We ran the study of adsorption in HSE06 (starting from r2SCAN's structures) on hexagonal Cu₃Ge(101̄0) in P6₃/mmc, #194 and found that its adsorption energy of S by HSE06 is -0.67 eV.